Computed values

We ran r²SCAN on a neutral vacancy on the Pt sublattice (V_Pt) (site 3 of 3) in La2Pt4ZnGa3 in P-4m2, No. 115 (30 atoms/cell) and found that its average outward breathing displacement of the defect's nearest neighbours is -0.131 Å and its largest displacement magnitude among host-lattice atoms is 0.259 Å.
We ran PBEsol on a neutral Cu-on-W antisite (Cu_W) in WPtCu in P4/nmm, No. 129 (54 atoms/cell) and found that its density of states within about 0.4 eV of the Fermi energy is 0.445 states/eV per atom.
We ran BEEF-vdW on Ag substituting for Fe in Yb2FeS4 in I41/amd (1 in 4) (remark: 4f moments left out) and found that its density of states within about 0.4 eV of the Fermi energy is 0.318 states/eV per atom, its spin polarization near E_F is -94.90 %, its total magnetization of the cell is 13 μ_B and its largest single-site spin moment (m_max) is 3.348 μ_B.
When the neutral C self-interstitial (C_i) in SnSi6C7 in R3, No. 146 (28 atoms/cell) is calculated with r²SCAN, the largest displacement magnitude among host-lattice atoms is 0.636 Å.
When a (11-20)-oriented surface of MgHgBeS3 in P3m1, No. 156 (3.9 Å thick film) is calculated with MACE-MPA-0 (machine-learned potential), the surface energy γ is 0.18 J/m².
We ran HSE06 on Sn substituting for In (Sn_In) (site 2 of 2) in Ti4AuIn3 in P4/mmm, No. 123 (1/12 substitution) and found that its density of states within about 0.4 eV of the Fermi energy is 0.617 states/eV per atom.
We ran HSE12s on a (11-20)-oriented surface of Hf4C2AsTe in P-6m2, No. 187 (5.1 Å thick film) and found that its density of states within about 0.2 eV of the Fermi energy is 0.505 states/eV per atom.
We ran rMS-RPBEl on a (110)-oriented surface of FePd2Au in P4/mmm, No. 123 (7.8 Å thick film) and found that its density of states within about 0.2 eV of the Fermi energy is 0.642 states/eV per atom, its spin polarization near E_F is -53.71 % and its largest single-site spin moment (m_max) is 3.312 μ_B.
Experimentally, VSi2 (P6222) has a density of 4.6 g/cm³ (300 K). When VSi2 in Fddd, No. 70 is calculated with r²SCAN, the theoretical density is 4.165 g/cm³, the average nearest-neighbor distance ⟨d_NN⟩ is 2.475 Å, the lattice parameter a is 4.910 Å, the unit cell dimension b is 8.529 Å, the cell length c is 16.32 Å and the mean Si–neighbor distance (8 nearest neighbors) is 2.697 Å.
We ran PBEsol on Rb2InBiI6 in Fm-3m, No. 225 and found that its formation enthalpy is -1.04 eV atom⁻¹.
We ran PBEsol on In substituting for Nb (In_Nb) in Nb2C in P-3m1, No. 164 (1/18 substitution) and found that its density of states within about 0.4 eV of the Fermi energy is 0.486 states/eV per atom.
We ran r²SCAN on a (110)-oriented surface of Sc4FeAl3 in P4/mmm, No. 123 (9.1 Å thick film) (remark: doubtful) and found that its work function φ is 3.84 eV.
We ran r²SCAN on a (100)-oriented surface of ZrTiAs2Te2 in Imm2, No. 44 (3.6 Å thick film) and found that its CBM depth below vacuum is 4.42 eV.
We ran MACE-MPA-0 (machine-learned potential) on Au substituting for Ge (6-fold site) in Ge3N4 in I41/amd (1 in 12) and found that its substitutional energy is 4.37 eV.
When LaGaSe2 in Pmc21 is calculated with PET-OMat-S (machine-learned potential), the cell volume per atom is 25.3 Å^3/atom.
We ran r²SCAN on a (0001)-oriented surface of Cu2Sn3 in P63/mmc, No. 194 (18.8 Å thick film) and found that its work function φ is 4.39 eV.
We ran r2SCAN+SOC on the (001) surface of YCu4P2 in P42/mnm (7.5 Å film) and found that its work function φ is 3.83 eV.
When KNiCl3 in C2/m, No. 12 is calculated with PBEsol, the mean Ni–neighbor distance (4 nearest neighbors) is 2.198 Å.
When a neutral Mo-on-vanadium antisite (Mo_V) in Ta2V3Mo in R-3m, No. 166 (pure-element reservoirs, 24-atom supercell) is calculated with r2SCAN+D3(BJ), the formation enthalpy is 0.11 eV.
When a neutral Ga-on-La antisite (Ga_La) in La4AgGa in P4/mcc, No. 124 (pure-element reservoirs, 24-atom supercell) is calculated with OFR2 (remark: doubtful: it includes the strain energy of another functional's geometry), the formation enthalpy is -0.07 eV.
We ran TM on La8SnBi3Te4 in R-3m, No. 166 and found that its density of states within about 0.4 eV of the Fermi energy is 0.430 states/eV per atom.
We ran r²SCAN on a neutral vacancy on the O sublattice (V_O) (site 2 of 5) in HfZrO4 in I41md, No. 109 (48 atoms/cell) (remark: doubtful: the result may have an error that comes from the set-up or the analysis) and found that its average outward breathing displacement of the defect's nearest neighbours is -0.056 Å.
We ran r2SCAN+rVV10 on a (0001)-oriented surface of CrPt3 in P63/mmc, No. 194 (4.5 Å thick film) and found that its magnetic moment per atom is 0.88 μ_B/atom.
We ran PBEsol on Ba3Sr2CaPd3Ag3 in C2, No. 5 and found that its isotropic aggregate V_P is 3.040 km/s, its S-wave velocity of the polycrystalline material is 1.627 km/s and its Debye temperature from elastic constants is 175.9 K.
We ran HSE03 on a (110)-oriented surface of CaZrIr2 in P4/mmm, No. 123 (4.5 Å thick film) and found that its work function φ is 3.54 eV.
When the (11-20) surface of Zn2STe in R3m (4.0 Å film) is calculated with SCAN, the CBM depth below vacuum is 2.92 eV.
When a neutral vacancy on the N sublattice (V_N) (site 5 of 5) in GaAl5N5P in Cm, No. 8 (pure-element reservoirs, 36-atom supercell) is calculated with HSE06 (remark: doubtful: it includes the strain energy of another functional's geometry), the formation enthalpy is 5.14 eV.
We ran HSE06@PBE on Al2GaP2As in Imm2, No. 44 and found that its theoretical E_g^dir is 2.360 eV.
We ran HISS on a neutral In-on-Ni antisite (next to 8 Ni and 4 V) in VNi6In in P4/mmm (32-atom cell) and found that its density of states within about 0.4 eV of the Fermi energy is 0.496 states/eV per atom.
When a (110)-oriented surface of MgSiO3 post-perovskite (10.3 Å thick film) is calculated with HSE06, the CBM depth below vacuum is 1.96 eV.
When a (11-20)-oriented surface of B2PSb in R3m, No. 160 (8.6 Å thick film) is calculated with PBEsol, the CBM depth below vacuum is 4.81 eV.
We ran HSEsol+SOC on the (110) surface of half-Heusler ZrNiGe in F-43m (8.2 Å film) and found that its theoretical E_g^dir is 0.438 eV.